DFT results

1. YNiIn₂(021) surface (space group Cmcm, No. 63), spin polarisation off: r2SCAN work function 3.80 eV
2. ordered Mg₀.₈Cd₀.₂Ag (space group P4/mmm, No. 123): r2SCAN formation energy -0.19 eV per atom
3. Ni₂Si₃(0001) surface (space group P6₃/mmc, No. 194): r2SCAN (remark: on (0001), O next to Si, H to Ni and Si) barrier to splitting adsorbed H2O in r2SCAN 0.32 eV, transition-state energy for splitting H2O in r2SCAN -0.04 eV
4. HfZr₂C₃ (space group P3̄m1, No. 164): r2SCAN+rVV10 volume 12.8 Å³ per atom
5. Sr₂PtGa (space group R3m, No. 160): r2SCAN+rVV10 net magnetic moment 0.00 μB per atom
6. P₄S₅ (tetraphosphorus pentasulfide) (space group P2₁/m, No. 11), (001) slab: r2SCAN+rVV10 surface energy 0.17 J/m²
7. TaW₇(110) surface (space group Im3̄m, No. 229), sites: 1: RPA, on RPBE's structures adsorption energy of Cl in the RPA -2.09 eV
8. K₂SnTe₃ (space group P1̄, No. 2): HSE06 calculated band gap 1.84 eV
9. BaNd₂ZnO₅ (space group I4/mcm, No. 140): HSE06 (remark: 4f levels left out) calculated band gap 4.53 eV
10. Ho6RhSb2 (space group P-62m): r2SCAN+rVV10 bulk modulus 73 GPa
11. double perovskite Ba2ScTaO6 (space group Fm-3m): HSE06 with spin-orbit coupling where it matters, over all directions mean electron effective mass 0.68 electron masses
12. PtGaSn (space group F-43m): r2SCAN+rVV10 formation energy -0.54 eV per atom
13. Ba₃VO₅ (space group I4/mcm, No. 140): r2SCAN+U+rVV10 (remark: the magnetic order is undecided) net magnetic moment 0.00 μB per atom
14. HfW₁₅C₁₆ (space group Fmm2, No. 42): r2SCAN shear modulus 265 GPa, Young's modulus 647 GPa
15. MgIrIn₄ (space group I4/mcm, No. 140): r2SCAN net magnetic moment 0.00 μB per atom
16. ZnInGeAs3 (space group I-42d), (106) surface: r2SCAN surface energy 0.66 J/m²
17. B2 YAl(110) surface: r2SCAN work function 3.38 eV
18. Hf₁₅VO₃₂(101̄) surface (space group Cm, No. 8): r2SCAN (remark: may be polar) surface energy 1.37 J/m²
19. FeNi₁₂Ge₃ (space group P4/mmm, No. 123): r2SCAN volume 11.0 Å³ per atom
20. CuHg₂AlTe₄ (space group I4̄, No. 82): the study of doping limits (r2SCAN+rVV10, against HSE06's band edges) n-type doping limit below the conduction-band bottom 0.35 eV, p-type doping limit above the valence-band top 0.04 eV, higher doping limit 0.35 eV
21. Hf₂MnSi₂ (space group C2/m, No. 12): r2SCAN shear modulus 96 GPa, Young's modulus 234 GPa
22. anti-ThCr2Si2-type Er2BiO2 (space group I4/mmm): r2SCAN, for its lowest face surface energy 0.90 J/m², work function 3.63 eV
23. In₄SiS₄ (space group Pa3̄, No. 205): r2SCAN density 4.45 g/cm³, energy above competing phases 17 meV/atom, cohesive energy 3.51 eV/atom
24. Rb2Ag2HfS4 (space group C222), neutral S vacancy, S-rich: r2SCAN+rVV10 formation energy 3.22 eV
25. KSr2Si4O10F (space group P21/c): r2SCAN+U ΔSCF, scaled to measurement estimated energy of Ce³⁺'s lowest 4f-5d absorption 3.85 eV
26. GaSbO₄ (gallium antimonate) (space group Cmmm, No. 65): r2SCAN+rVV10 density 6.58 g/cm³, energy above competing phases -103 meV/atom, cohesive energy 4.69 eV/atom [measured: GaSbO4 (tetragonal, P42/mnm): density = 6.57 g/cm³]
27. Ti3MoIr2 (space group P-3m1), (01-12) surface: r2SCAN work function 3.75 eV
28. Zn5Te4S (space group I-4): HSE06 calculated band gap 2.36 eV
29. pyrochlore cadmium pyrotantalate, start: r²SCAN: G0W0 from r2SCAN least direct gap by G0W0 from r2SCAN 4.27 eV, excess of the least direct gap over the band gap by G0W0 from r2SCAN 0.45 eV
30. TaZn₂ (space group P6₃/mmc, No. 194): r2SCAN formation energy -0.16 eV per atom
31. RbZnScTe₃ (space group Cmcm, No. 63), neutral V_{Zn}: r2SCAN+rVV10 change of the net moment by a vacancy 0.00 μB
32. Fe₃Al₂Si₃ (space group P1̄, No. 2): r2SCAN net magnetic moment 0.00 μB per atom